Calculated properties

At the r2SCAN level, BeGeAsP in I212121 (at 300 K) shows a wavenumber below which vibrational modes carry 50% of the heat current of 67 cm⁻¹ and a wavenumber below which vibrational modes carry 90% of the heat current of 107 cm⁻¹.
At the r2SCAN level, Ca6PtO8 in Fm-3m (at 300 K) shows a wavenumber below which vibrational modes carry 50% of the heat current of 71 cm⁻¹ and a wavenumber below which vibrational modes carry 90% of the heat current of 235 cm⁻¹.
At the r²SCAN+U level, LiCrCl4 in Imma (at 300 K) shows a wavenumber below which vibrational modes carry 50% of the heat current of 57 cm⁻¹ and a wavenumber below which vibrational modes carry 90% of the heat current of 161 cm⁻¹.
According to r²SCAN+U, Cu2FeAsO6 in P1 (at 300 K) has a wavenumber below which vibrational modes carry 50% of the heat current of 78 cm⁻¹ and a wavenumber below which vibrational modes carry 90% of the heat current of 195 cm⁻¹.
According to r²SCAN+rVV10, YI3 in R-3 (at 300 K) has a wavenumber below which vibrational modes carry 50% of the heat current of 25 cm⁻¹ and a wavenumber below which vibrational modes carry 90% of the heat current of 61 cm⁻¹.
At the r2SCAN level, alpha-Y2Si2O7 (at 600 K) shows a wavenumber below which vibrational modes carry 50% of the heat current of 80 cm⁻¹ and a wavenumber below which vibrational modes carry 90% of the heat current of 320 cm⁻¹.
At the r2SCAN level, CaPd(BO3)2 in R-3 (at 300 K) shows a wavenumber below which vibrational modes carry 50% of the heat current of 94 cm⁻¹ and a wavenumber below which vibrational modes carry 90% of the heat current of 196 cm⁻¹.
According to r²SCAN+rVV10, ordered Sr0.8Ca0.2S in I4/mmm (at 600 K) has a wavenumber below which vibrational modes carry 50% of the heat current of 61 cm⁻¹ and a wavenumber below which vibrational modes carry 90% of the heat current of 126 cm⁻¹.
According to r2SCAN, CsC10 in Im-3 (at 600 K) has a wavenumber below which vibrational modes carry 50% of the heat current of 39 cm⁻¹ and a wavenumber below which vibrational modes carry 90% of the heat current of 75 cm⁻¹.
According to r²SCAN+rVV10, Bi2Hg3S2Cl8 in C2/m (at 300 K) has a wavenumber below which vibrational modes carry 50% of the heat current of 23 cm⁻¹ and a wavenumber below which vibrational modes carry 90% of the heat current of 94 cm⁻¹.
According to r²SCAN+U, orthorhombic LuMnO3 (at 600 K) has a wavenumber below which vibrational modes carry 50% of the heat current of 68 cm⁻¹ and a wavenumber below which vibrational modes carry 90% of the heat current of 447 cm⁻¹.
At the r2SCAN level, Sr2ZnPN in P21/m (at 600 K) shows a wavenumber below which vibrational modes carry 50% of the heat current of 55 cm⁻¹ and a wavenumber below which vibrational modes carry 90% of the heat current of 139 cm⁻¹.
At the r²SCAN+U level, Mg14ZnNiO16 in P4/mmm (at 600 K) shows a wavenumber below which vibrational modes carry 50% of the heat current of 72 cm⁻¹ and a wavenumber below which vibrational modes carry 90% of the heat current of 352 cm⁻¹.
According to r²SCAN+U, FeNbO4 in C2/m (at 300 K) has a wavenumber below which vibrational modes carry 50% of the heat current of 69 cm⁻¹ and a wavenumber below which vibrational modes carry 90% of the heat current of 258 cm⁻¹.
According to r2SCAN, Nd2MoO4(SeO3)2 in P-1 (at 300 K) has a wavenumber below which vibrational modes carry 50% of the heat current of 44 cm⁻¹ and a wavenumber below which vibrational modes carry 90% of the heat current of 125 cm⁻¹.
According to r2SCAN, Ba3SrMg4F16 in Cm (at 300 K) has a wavenumber below which vibrational modes carry 50% of the heat current of 40 cm⁻¹ and a wavenumber below which vibrational modes carry 90% of the heat current of 298 cm⁻¹.
At the r²SCAN+rVV10 level, SrGaAlTe4 in P4/nbm (at 300 K) shows a wavenumber below which vibrational modes carry 50% of the heat current of 32 cm⁻¹ and a wavenumber below which vibrational modes carry 90% of the heat current of 84 cm⁻¹.
At the r2SCAN level, Ca3Ta2O8 in Cmce (at 600 K) shows a wavenumber below which vibrational modes carry 50% of the heat current of 47 cm⁻¹ and a wavenumber below which vibrational modes carry 90% of the heat current of 175 cm⁻¹.
According to r2SCAN, In2CrTeO8 in Cmmm (at 600 K) has a wavenumber below which vibrational modes carry 50% of the heat current of 87 cm⁻¹ and a wavenumber below which vibrational modes carry 90% of the heat current of 233 cm⁻¹.
According to r²SCAN+U, Ca3Cr2Ti3O12 in Ia-3d (at 600 K) has a wavenumber below which vibrational modes carry 50% of the heat current of 59 cm⁻¹ and a wavenumber below which vibrational modes carry 90% of the heat current of 188 cm⁻¹.
According to r2SCAN, AlCmO3 in R-3c (at 300 K) has a wavenumber below which vibrational modes carry 50% of the heat current of 89 cm⁻¹ and a wavenumber below which vibrational modes carry 90% of the heat current of 466 cm⁻¹.
At the r2SCAN level, NaBa4Ru3O12 in P63mc (at 600 K) shows a wavenumber below which vibrational modes carry 50% of the heat current of 50 cm⁻¹ and a wavenumber below which vibrational modes carry 90% of the heat current of 155 cm⁻¹.
At the r2SCAN level, Ca3GaN3 in Cmcm (at 600 K) shows a wavenumber below which vibrational modes carry 50% of the heat current of 70 cm⁻¹ and a wavenumber below which vibrational modes carry 90% of the heat current of 273 cm⁻¹.
According to r2SCAN, Nd2O2(O2) in C2/m (at 300 K) has a wavenumber below which vibrational modes carry 50% of the heat current of 71 cm⁻¹ and a wavenumber below which vibrational modes carry 90% of the heat current of 164 cm⁻¹.
According to r²SCAN+rVV10, Sr2CaTe3 in Immm (at 300 K) has a wavenumber below which vibrational modes carry 50% of the heat current of 52 cm⁻¹ and a wavenumber below which vibrational modes carry 90% of the heat current of 92 cm⁻¹.
At the r2SCAN level, Sr2PtRuO6 in C2/m (at 300 K) shows a wavenumber below which vibrational modes carry 50% of the heat current of 53 cm⁻¹ and a wavenumber below which vibrational modes carry 90% of the heat current of 137 cm⁻¹.
At the r2SCAN level, Nd3UO6Cl3 in P63/m (at 600 K) shows a wavenumber below which vibrational modes carry 50% of the heat current of 47 cm⁻¹ and a wavenumber below which vibrational modes carry 90% of the heat current of 441 cm⁻¹.
At the r2SCAN level, SrSm2Al2O7 in I4/mmm (at 300 K) shows a wavenumber below which vibrational modes carry 50% of the heat current of 80 cm⁻¹ and a wavenumber below which vibrational modes carry 90% of the heat current of 459 cm⁻¹.
According to r2SCAN, 8H-ZnS (at 300 K) has a wavenumber below which vibrational modes carry 50% of the heat current of 48 cm⁻¹ and a wavenumber below which vibrational modes carry 90% of the heat current of 106 cm⁻¹.
At the r²SCAN+U level, AgCoF5 in C2/c (at 300 K) shows a wavenumber below which vibrational modes carry 50% of the heat current of 65 cm⁻¹ and a wavenumber below which vibrational modes carry 90% of the heat current of 338 cm⁻¹.
According to r2SCAN, FeTiTe in F-43m (at 300 K) has a wavenumber below which vibrational modes carry 50% of the heat current of 88 cm⁻¹ and a wavenumber below which vibrational modes carry 90% of the heat current of 225 cm⁻¹.
According to r²SCAN+U, KVOF3 in Pnma (at 300 K) has a wavenumber below which vibrational modes carry 50% of the heat current of 53 cm⁻¹ and a wavenumber below which vibrational modes carry 90% of the heat current of 400 cm⁻¹.